First-principles data

crystal	symmetry	theory	result
CsYS4	#125	r2SCAN+rVV10	computed minimum direct energy gap 1.60 eV
Ba2GaSbS5	#36	hybrid DFT (HSE06)	computed minimum direct energy gap 2.38 eV; computed band-gap energy (incl. SOC) 1.97 eV; computed minimum vertical band gap in the presence of SOC 2.37 eV
Hg2Ge2AsP3	#5	hybrid DFT (HSE06)	computed minimum direct energy gap 0.49 eV; computed band-gap energy (incl. SOC) 0.47 eV; computed minimum vertical band gap in the presence of SOC 0.47 eV
Rb2MnBr3Cl	#40	hybrid DFT (HSE06)	computed minimum direct energy gap 4.87 eV
CaBi2O4	#12	GW (G₀W₀@r2SCAN)	computed minimum direct energy gap 3.55 eV; spectral weight of the quasiparticle peak at the VBM 0.77; renormalisation factor Z at the conduction-band minimum 0.83; computed band-gap energy (incl. SOC) 3.17 eV; computed minimum vertical band gap in the presence of SOC 3.49 eV
SrGe(AsO4)2	#12	hybrid DFT (HSE06)	computed minimum direct energy gap 5.10 eV; computed band-gap energy (incl. SOC) 4.96 eV
K2Np2S5	#64	hybrid DFT (HSE06)	computed minimum direct energy gap 0.67 eV
La2ScSbO7	#74	hybrid DFT (HSE06)	computed minimum direct energy gap 4.64 eV; computed band-gap energy (incl. SOC) 4.50 eV; computed minimum vertical band gap in the presence of SOC 4.63 eV